First-principles data

Formula; System; Functional; Remark; Result
non-crystalline InGaZnO4; O atom (bonded to 1 In, 2 Ga and 1 Zn at 1.87 to 2.49 Å), defect-free, quenched sample 3; LAK on r2SCAN geometries; "such values missed their lab check; a learned potential made the glass; the sign means little, as η is near 1"; ¹⁷O quadrupole coupling C_Q (eQV_zz/h) 2.93 MHz
a-In–Ga–Zn–O with cation ratio In:Ga:Zn = 1:1:4; O atom (bonded to 1 Ga and 3 Zn at 1.84 to 2.22 Å), defect-free, quenched sample 2; r²SCAN; "such values missed their lab check; a learned potential made the glass"; "¹⁷O quadrupole coupling C_Q (eQV_zz/h) -3.41 MHz; EFG asymmetry parameter η 0.72"